Simulation summary

Q: What does r2SCAN meta-GGA give for orthorhombic RbLi3ZnO3 [Cmme]?
A: The magnetic moment is 0.0 μ_B/atom.

Q: What does r2SCAN meta-GGA give for K2Cu9S6 [P1]?
A: The magnetic moment is 0.0 μ_B/atom.

Q: What does r2SCAN+rVV10 give for Rb2YbI2Cl2 [I4/mmm]?
A: The magnetic moment is 0.0 μ_B/atom.

Q: What does r2SCAN meta-GGA give for tetragonal KCa2PdH5 [I4/mcm]?
A: The magnetic moment is 0.0 μ_B/atom.

Q: What does r2SCAN meta-GGA give for monoclinic Sr3Ca2Ti2O7(O2)2 [C2/m]?
A: The magnetic moment is 0.0 μ_B/atom.

Q: What does r2SCAN+rVV10 give for trigonal CaBe2Sb2 [P-3m1]?
A: The magnetic moment is 0.0 μ_B/atom.

Task: estimate the r2SCAN meta-GGA result for orthorhombic Cs5GdO4 [Pbca] (remark: the magnetic order is undecided).
Answer: magnetic moment 0.7 μ_B/atom

Q: What does r2SCAN+rVV10 give for triclinic UMoO6 [P-1]?
A: The magnetic moment is 0.0 μ_B/atom.

Q: What does r2SCAN+rVV10 give for orthorhombic Li2SnTeO6 [Pnn2]?
A: The magnetic moment is 0.0 μ_B/atom.

Task: estimate the GGA-PBE result for tetragonal Lu3Zr [I4/mmm].
Answer: magnetic moment 0.0 μ_B/atom

Q: What does GGA-PBE give for orthorhombic CsCu3Au6 [Cmmm]?
A: The magnetic moment is 0.0 μ_B/atom.

Q: What does r2SCAN meta-GGA give for KNaLaTaO5 [P4/nmm]?
A: The magnetic moment is 0.0 μ_B/atom.